* amorphous InGaZnO4, In atom (bonded to 6 O at 2.17 to 2.25 Å), no defects, quench #4: HSE06 on r2SCAN geometries (remark: such values missed their lab check, which had only other elements; a learned potential made the glass) C_Q(¹¹⁵In) 160 MHz
* amorphous mixed oxide of indium, gallium and zinc in the atomic proportions 5:1:6, In atom (bonded to 4 O and 1 H; to 5 O without the defect; 2.15 Å from the defect) at an O vacancy holding one H (charge +1; as H on metal; the missing O was bonded to 2 In and 2 Zn; nearest metals Zn at 1.9 Å, In at 2.0 Å, In at 2.2 Å, Zn at 2.4 Å and Zn at 3.0 Å): LAK on r2SCAN geometries (remark: such values missed their lab check, which had only other elements; a learned potential made the glass) C_Q(¹¹⁵In) 316 MHz
* amorphous In-Zn oxide (In:Zn = 2:1), In atom (bonded to 5 O at 2.07 to 2.20 Å), defect-free, quenched sample 1: HSE06 on r2SCAN geometries (remark: such values missed their lab check, which had only other elements; a learned potential made the glass) C_Q(¹¹⁵In) 149 MHz
* amorphous mixed oxide of indium, gallium and zinc in the atomic proportions 3:1:2, In atom (bonded to 6 O; to 5 O without the defect; 2.66 Å from the defect) at interstitial H (charge -1; as a hydroxyl; nearest metals Zn at 2.2 Å, In at 2.4 Å, In at 2.6 Å, In at 2.7 Å and Ga at 3.0 Å): LAK on r2SCAN geometries (remark: such values missed their lab check, which had only other elements; a learned potential made the glass; metals trap two of the electrons, and in HSE06 such forms are almost never as stable as charge +1) C_Q(¹¹⁵In) 161 MHz